amorphous gallium zinc oxide with an atomic Ga:Zn ratio of 2:1, O atom (bonded to 2 Ga and 1 Zn at 1.82 to 2.05 Å), no defects, quench #8 by DFT-r2SCAN (remark: such values missed their lab check; a learned potential made the glass; the sign means little, as η is near 1) → quadrupole coupling C_Q of ¹⁷O 4.88 MHz, field-gradient asymmetry η 0.91
amorphous mixed oxide of indium, gallium and zinc in the atomic proportions 10:1:1, O atom (bonded to 4 In; 3.64 Å from the defect) at an O vacancy holding two H (charge +2; as one H on metal and a hydroxyl; the missing O was bonded to 2 In and 1 Ga; nearest metals Ga at 1.8 Å, In at 2.0 Å, In at 2.3 Å, In at 3.2 Å and In at 3.5 Å) by DFT-r2SCAN (remark: such values missed their lab check; a learned potential made the glass) → quadrupole coupling C_Q of ¹⁷O 1.65 MHz, field-gradient asymmetry η 0.55
amorphous In-Ga-Zn oxide (In:Ga:Zn = 1:4:1), O atom (bonded to 1 In, 2 Ga and 1 Zn; 3.18 Å from the defect) at an O vacancy (charge 0; the missing O was bonded to 3 Ga; nearest metals Ga at 1.4 Å, Ga at 1.7 Å, Ga at 2.0 Å, Ga at 3.3 Å and Ga at 3.7 Å) by LAK on r2SCAN geometries (remark: such values missed their lab check; a learned potential made the glass; includes a lasting rearrangement of the glass) → quadrupole coupling C_Q of ¹⁷O -2.48 MHz
amorphous gallium zinc oxide with an atomic Ga:Zn ratio of 1:1, O atom (bonded to 1 Ga and 3 Zn at 1.84 to 2.24 Å), no defects, quench #4 by HSE06 on r2SCAN geometries (remark: such values missed their lab check; a learned potential made the glass; the sign means little, as η is near 1) → quadrupole coupling C_Q of ¹⁷O 3.32 MHz
Ga$_2$O$_3$ in the amorphous state, O atom (bonded to 3 Ga; 3.65 Å from the defect) at an O vacancy (charge 0; the missing O was bonded to 3 Ga; nearest metals Ga at 1.7 Å, Ga at 1.7 Å, Ga at 2.1 Å, Ga at 3.1 Å and Ga at 3.2 Å) by LAK on r2SCAN geometries (remark: such values missed their lab check; a learned potential made the glass) → quadrupole coupling C_Q of ¹⁷O 4.52 MHz
amorphous In-Zn oxide (In:Zn = 2:1), O atom (bonded to 3 In and 1 Zn; 3.03 Å from the defect) at interstitial H (charge -1; as a hydroxyl; nearest metals Zn at 2.1 Å, Zn at 2.4 Å, In at 2.7 Å, In at 2.8 Å and In at 2.9 Å) by HSE06 on r2SCAN geometries (remark: such values missed their lab check; a learned potential made the glass; it may ionize in a larger cell; metals trap two of the electrons, and in HSE06 such forms are almost never as stable as charge +1) → quadrupole coupling C_Q of ¹⁷O 1.97 MHz
amorphous mixed oxide of indium, gallium and zinc in the atomic proportions 3:2:1, O atom (bonded to 2 In and 1 Ga at 1.89 to 2.15 Å), no defects, quench #8 by HSE06 on r2SCAN geometries (remark: such values missed their lab check; a learned potential made the glass) → quadrupole coupling C_Q of ¹⁷O 4.63 MHz
amorphous In-Ga-Zn oxide (In:Ga:Zn = 2:3:1), O atom (bonded to 1 In and 2 Ga; 3.63 Å from the defect) at an O vacancy holding two H (charge +2; as one H on metal and a hydroxyl; the missing O was bonded to 1 In and 2 Ga; nearest metals Ga at 1.8 Å, In at 2.2 Å, Ga at 2.5 Å, Ga at 3.4 Å and Ga at 3.8 Å) by LAK on r2SCAN geometries (remark: such values missed their lab check; a learned potential made the glass) → quadrupole coupling C_Q of ¹⁷O 4.10 MHz
amorphous indium gallium oxide with an atomic In:Ga ratio of 3:1, O atom (bonded to 4 In; 3.24 Å from the defect) at an O vacancy holding one H (charge -1; as H on metal; the missing O was bonded to 3 In and 1 Ga; nearest metals Ga at 1.7 Å, In at 1.9 Å, In at 2.4 Å, In at 2.5 Å and In at 3.6 Å) by HSE06 on r2SCAN geometries (remark: such values missed their lab check; a learned potential made the glass; it may ionize in a larger cell; metals trap two of the electrons, and in HSE06 such forms are almost never as stable as charge +1) → quadrupole coupling C_Q of ¹⁷O -2.28 MHz
amorphous In-Ga-Zn oxide (In:Ga:Zn = 1:3:6), O atom (bonded to 1 Ga and 3 Zn; 2.59 Å from the defect) at an O vacancy holding one H (charge -1; as H on metal; the missing O was bonded to 1 In, 1 Ga and 2 Zn; nearest metals Zn at 1.9 Å, Zn at 2.0 Å, Ga at 2.0 Å, In at 2.2 Å and Zn at 2.8 Å) by LAK on r2SCAN geometries (remark: such values missed their lab check; a learned potential made the glass; it may ionize in a larger cell; metals trap two of the electrons, and in HSE06 such forms are almost never as stable as charge +1) → quadrupole coupling C_Q of ¹⁷O -1.68 MHz
amorphous gallium zinc oxide with an atomic Ga:Zn ratio of 1:5, O atom (bonded to 1 Ga and 2 Zn; 2.98 Å from the defect) at an O vacancy (charge 0; the missing O was bonded to 1 Ga and 2 Zn; nearest metals Zn at 1.6 Å, Zn at 1.6 Å, Ga at 1.6 Å, Zn at 3.2 Å and Zn at 3.4 Å) by DFT-r2SCAN (remark: such values missed their lab check; a learned potential made the glass) → quadrupole coupling C_Q of ¹⁷O 4.86 MHz, field-gradient asymmetry η 0.82
amorphous gallium zinc oxide with an atomic Ga:Zn ratio of 1:2, O atom (of a hydroxyl; neighbours Ga at 1.94 Å (which has 3 O), Ga at 1.99 Å (5 O); H at 0.974 Å; 0.97 Å from the defect) at interstitial H (charge -1; as a hydroxyl; nearest metals Ga at 2.3 Å, Ga at 2.5 Å, Ga at 2.5 Å, Zn at 3.0 Å and Zn at 3.5 Å) by HSE06 on r2SCAN geometries (remark: such values missed their lab check; a learned potential made the glass; metals trap two of the electrons, and in HSE06 such forms are almost never as stable as charge +1) → quadrupole coupling C_Q of ¹⁷O 6.93 MHz, field-gradient asymmetry η 0.75
amorphous indium zinc oxide with an atomic In:Zn ratio of 1:3, O atom (bonded to 1 In and 3 Zn at 1.97 to 2.13 Å), no defects, quench #6 by DFT-r2SCAN (remark: such values missed their lab check; a learned potential made the glass) → quadrupole coupling C_Q of ¹⁷O 2.10 MHz, field-gradient asymmetry η 0.65
a-InGaZnO$_4$ model prepared by cooling at 3 K/ps, O atom (bonded to 3 In and 1 Ga; 2.59 Å from the defect) at an O vacancy with one H 3.6 Å away (charge -1; as H on metal; the missing O was bonded to 2 In and 1 Zn; the metals nearest to the vacant site are Zn at 1.4 Å, Ga at 1.5 Å, In at 2.4 Å, Zn at 2.9 Å and Zn at 3.5 Å) by DFT-r2SCAN (remark: such values missed their lab check; a learned potential made the glass; metals trap two of the electrons, and in HSE06 such forms are almost never as stable as charge +1) → quadrupole coupling C_Q of ¹⁷O -2.18 MHz, field-gradient asymmetry η 0.57
amorphous gallium zinc oxide with an atomic Ga:Zn ratio of 5:1, O atom (bonded to 2 Ga and 1 Zn; 2.88 Å from the defect) at an O vacancy with one H 2.2 Å away (charge -1; as H on metal; the missing O was bonded to 2 Ga and 1 Zn; the metals nearest to the vacant site are Ga at 1.6 Å, Ga at 1.7 Å, Zn at 2.4 Å, Ga at 3.0 Å and Ga at 3.1 Å) by LAK on r2SCAN geometries (remark: such values missed their lab check; a learned potential made the glass; metals trap two of the electrons) → quadrupole coupling C_Q of ¹⁷O 5.56 MHz
amorphous In-Ga oxide (In:Ga = 1:2), O atom (neighbours Ga at 1.85 Å (which has 4 O), Ga at 1.90 Å (5 O), In at 2.11 Å (5 O); 2.6 Å from the defect) at an O vacancy (charge +2; the missing O was bonded to 3 Ga; nearest metals Ga at 1.8 Å, Ga at 2.1 Å, Ga at 2.8 Å, In at 3.1 Å and Ga at 3.5 Å) by HSE06 on r2SCAN geometries (remark: such values missed their lab check; a learned potential made the glass) → quadrupole coupling C_Q of ¹⁷O 5.91 MHz, field-gradient asymmetry η 0.16
amorphous mixed oxide of indium, gallium and zinc in the atomic proportions 2:1:3, O atom (bonded to 1 In and 3 Zn; 2.93 Å from the defect) at an O vacancy holding one H (charge -1; as H on metal; the missing O was bonded to 3 In and 1 Zn; nearest metals In at 2.0 Å, Zn at 2.4 Å, In at 2.4 Å, In at 2.5 Å and Zn at 2.9 Å) by LAK on r2SCAN geometries (remark: such values missed their lab check; a learned potential made the glass; metals trap two of the electrons, and in HSE06 such forms are almost never as stable as charge +1; includes a lasting rearrangement of the glass) → quadrupole coupling C_Q of ¹⁷O 2.58 MHz
amorphous mixed oxide of indium, gallium and zinc in the atomic proportions 4:1:1, O atom (bonded to 2 In and 1 Ga; 3.02 Å from the defect) at an O vacancy holding two H (charge +2; as one H on metal and a hydroxyl; the missing O was bonded to 3 In and 1 Zn; nearest metals In at 2.1 Å, In at 2.3 Å, Zn at 2.3 Å, In at 2.6 Å and Ga at 3.3 Å) by LAK on r2SCAN geometries (remark: such values missed their lab check; a learned potential made the glass) → quadrupole coupling C_Q of ¹⁷O 4.56 MHz
amorphous In-Ga-Zn oxide (In:Ga:Zn = 1:1:4), O atom (bonded to 4 Zn; 2.99 Å from the defect) at an O vacancy (charge +2; the missing O was bonded to 1 In, 1 Ga and 2 Zn; nearest metals Zn at 2.6 Å, In at 2.6 Å, Ga at 2.7 Å, Zn at 2.8 Å and Ga at 3.2 Å) by LAK on r2SCAN geometries (remark: such values missed their lab check; a learned potential made the glass) → quadrupole coupling C_Q of ¹⁷O 1.75 MHz
amorphous mixed oxide of indium, gallium and zinc in the atomic proportions 5:1:6, O atom (bonded to 2 In and 1 Zn; 1.52 Å from the defect) at interstitial H (charge +1; as a hydroxyl; nearest metals Zn at 2.2 Å, In at 2.5 Å, Zn at 2.5 Å, In at 2.5 Å and In at 2.6 Å) by HSE06 on r2SCAN geometries (remark: such values missed their lab check; a learned potential made the glass) → quadrupole coupling C_Q of ¹⁷O 4.18 MHz
amorphous indium zinc oxide with an atomic In:Zn ratio of 1:1, O atom (bonded to 1 In and 2 Zn at 1.91 to 2.11 Å), no defects, quench #5 by DFT-r2SCAN (remark: such values missed their lab check; a learned potential made the glass) → quadrupole coupling C_Q of ¹⁷O 4.41 MHz, field-gradient asymmetry η 0.39
amorphous In2O3, O atom (bonded to 4 In at 2.07 to 2.60 Å), defect-free, quenched sample 5 by DFT-r2SCAN (remark: such values missed their lab check; a learned potential made the glass) → quadrupole coupling C_Q of ¹⁷O -2.33 MHz, field-gradient asymmetry η 0.60
amorphous indium zinc oxide with an atomic In:Zn ratio of 5:1, O atom (bonded to 3 In at 2.06 to 2.17 Å), no defects, quench #4 by DFT-r2SCAN (remark: such values missed their lab check; a learned potential made the glass) → quadrupole coupling C_Q of ¹⁷O 4.22 MHz, field-gradient asymmetry η 0.49
amorphous mixed oxide of indium, gallium and zinc in the atomic proportions 2:1:2, O atom (bonded to 1 In and 2 Ga at 1.83 to 2.15 Å), no defects, quench #7 by HSE06 on r2SCAN geometries (remark: such values missed their lab check; a learned potential made the glass) → quadrupole coupling C_Q of ¹⁷O 5.08 MHz
amorphous indium zinc oxide with an atomic In:Zn ratio of 1:5, O atom (bonded to 1 In and 3 Zn; 3.71 Å from the defect) at an O vacancy holding two H (charge +2; as one H on metal and a hydroxyl; the missing O was bonded to 4 Zn; nearest metals Zn at 1.9 Å, Zn at 2.0 Å, Zn at 2.2 Å, Zn at 2.4 Å and Zn at 2.7 Å) by HSE06 on r2SCAN geometries (remark: such values missed their lab check; a learned potential made the glass) → quadrupole coupling C_Q of ¹⁷O 2.71 MHz
amorphous mixed oxide of indium, gallium and zinc in the atomic proportions 3:1:2, O atom (bonded to 4 In; 2.55 Å from the defect) at interstitial H (charge -1; as H on metal; nearest metals Zn at 1.7 Å, In at 1.9 Å, In at 2.2 Å, In at 2.8 Å and In at 3.2 Å) by DFT-r2SCAN (remark: such values missed their lab check; a learned potential made the glass; usually not the lowest form at this charge; the sign means little, as η is near 1) → quadrupole coupling C_Q of ¹⁷O -1.18 MHz, field-gradient asymmetry η 0.97
amorphous indium gallium oxide with an atomic In:Ga ratio of 1:5, O atom (bonded to 3 Ga at 1.85 to 1.94 Å), no defects, quench #3 by HSE06 on r2SCAN geometries (remark: such values missed their lab check; a learned potential made the glass) → quadrupole coupling C_Q of ¹⁷O 6.32 MHz
amorphous mixed oxide of indium, gallium and zinc in the atomic proportions 1:2:1, O atom (bonded to 1 In, 2 Ga and 1 Zn at 1.85 to 2.33 Å), no defects, quench #6 by DFT-r2SCAN (remark: such values missed their lab check; a learned potential made the glass) → quadrupole coupling C_Q of ¹⁷O 4.02 MHz, field-gradient asymmetry η 0.36
amorphous indium gallium oxide with an atomic In:Ga ratio of 2:1, O atom (bonded to 3 In at 2.05 to 2.17 Å), no defects, quench #6 by DFT-r2SCAN (remark: such values missed their lab check; a learned potential made the glass) → quadrupole coupling C_Q of ¹⁷O 3.68 MHz, field-gradient asymmetry η 0.22
amorphous mixed oxide of indium, gallium and zinc in the atomic proportions 1:1:2, O atom (bonded to 1 Ga and 3 Zn at 1.94 to 2.13 Å), no defects, quench #8 by DFT-r2SCAN (remark: such values missed their lab check; a learned potential made the glass) → quadrupole coupling C_Q of ¹⁷O -2.88 MHz, field-gradient asymmetry η 0.64
amorphous indium gallium oxide with an atomic In:Ga ratio of 1:1, O atom (bonded to 1 In and 2 Ga; 3.38 Å from the defect) at an O vacancy with one H 2.1 Å away (charge -1; as H on metal; the missing O was bonded to 3 Ga; the metals nearest to the vacant site are Ga at 1.7 Å, In at 1.7 Å, Ga at 2.7 Å, Ga at 3.3 Å and Ga at 3.4 Å) by DFT-r2SCAN (remark: such values missed their lab check; a learned potential made the glass; metals trap two of the electrons, and in HSE06 such forms are almost never as stable as charge +1; includes a lasting rearrangement of the glass) → quadrupole coupling C_Q of ¹⁷O 5.63 MHz, field-gradient asymmetry η 0.55
amorphous indium zinc oxide with an atomic In:Zn ratio of 1:2, O atom (bonded to 2 In and 2 Zn; 2.60 Å from the defect) at an O vacancy holding two H (charge 0; as two H on metals; the missing O was bonded to 1 In and 3 Zn; nearest metals Zn at 1.8 Å, In at 1.8 Å, Zn at 2.2 Å, Zn at 2.7 Å and In at 3.2 Å) by DFT-r2SCAN (remark: such values missed their lab check; a learned potential made the glass) → quadrupole coupling C_Q of ¹⁷O -1.59 MHz, field-gradient asymmetry η 0.62